DFT results

LAK on r2SCAN geometries run on amorphous InGaZnO4 of low density (4.75 g/cm³), O atom (bonded to 1 In and 2 Zn; 2.24 Å from the defect) at interstitial H (charge -1; as a hydroxyl; nearest metals Ga at 2.3 Å, Zn at 2.4 Å, In at 2.6 Å, Zn at 2.9 Å and In at 3.0 Å) (remark: such values missed their lab check; a learned potential made the glass; metals trap two of the electrons, and in HSE06 such forms are almost never as stable as charge +1) finished: ¹⁷O quadrupolar coupling constant C_Q = 4.22 MHz
LAK on r2SCAN geometries run on In-Ga-Zn oxide (amorphous, 2:1:1 metal atomic ratio), O atom (bonded to 1 In, 1 Ga and 1 Zn at 1.81 to 2.13 Å), quenched structure 6, no defects (remark: such values missed their lab check; a learned potential made the glass) finished: ¹⁷O quadrupolar coupling constant C_Q = 3.67 MHz
LAK on r2SCAN geometries run on In-Ga-Zn oxide (amorphous, 4:2:3 metal atomic ratio), O atom (neighbours Zn at 1.93 Å (which has 3 O), Zn at 2.02 Å (4 O), In at 2.17 Å (4 O), In at 2.18 Å (5 O); 2.6 Å from the defect) at an O vacancy holding one H (charge +1; as H on metal; the missing O was bonded to 2 In and 1 Zn; nearest metals In at 2.0 Å, Zn at 2.1 Å, In at 2.1 Å, Ga at 3.5 Å and In at 3.5 Å) (remark: such values missed their lab check; a learned potential made the glass) finished: ¹⁷O quadrupolar coupling constant C_Q = -2.23 MHz, asymmetry ηQ of the quadrupole coupling tensor = 0.53
HSE06 on r2SCAN geometries run on amorphous In-Ga oxide (In:Ga = 1:1), O atom (neighbours In at 2.04 Å (which has 6 O), In at 2.14 Å (5 O), In at 2.15 Å (7 O); 3.4 Å from the defect) at an O vacancy (charge 0; the missing O was bonded to 1 In and 2 Ga; nearest metals Ga at 1.4 Å, Ga at 1.6 Å, In at 2.6 Å, In at 3.8 Å and In at 3.9 Å) (remark: such values missed their lab check; a learned potential made the glass; the sign means little, as η is near 1) finished: ¹⁷O quadrupolar coupling constant C_Q = 2.76 MHz, asymmetry ηQ of the quadrupole coupling tensor = 0.86
LAK on r2SCAN geometries run on amorphous In-Ga-Zn oxide (In:Ga:Zn = 5:1:3), O atom (bonded to 4 In at 2.14 to 2.27 Å), defect-free, quenched sample 3 (remark: such values missed their lab check; a learned potential made the glass) finished: ¹⁷O quadrupolar coupling constant C_Q = 0.50 MHz
LAK on r2SCAN geometries run on In-Ga-Zn oxide (amorphous, 1:3:2 metal atomic ratio), O atom (neighbours Ga at 1.84 Å (which has 4 O), Ga at 1.92 Å (3 O), In at 2.14 Å (5 O); 3.29 Å from the defect) at an O vacancy holding one H (charge -1; as H on metal; the missing O was bonded to 3 Ga; nearest metals Ga at 1.6 Å, Ga at 1.8 Å, Ga at 2.1 Å, Ga at 3.4 Å and Ga at 3.6 Å) (remark: such values missed their lab check; a learned potential made the glass; metals trap two of the electrons, and in HSE06 such forms are almost never as stable as charge +1) finished: ¹⁷O quadrupolar coupling constant C_Q = 3.70 MHz, asymmetry ηQ of the quadrupole coupling tensor = 0.49
r2SCAN with semicore states run on amorphous InGaO_x (In/Ga = 1/2), O atom (bonded to 1 In and 3 Ga at 1.96 to 2.24 Å), quenched structure 1, no defects (remark: such values missed their lab check; a learned potential made the glass) finished: ¹⁷O quadrupolar coupling constant C_Q = 3.67 MHz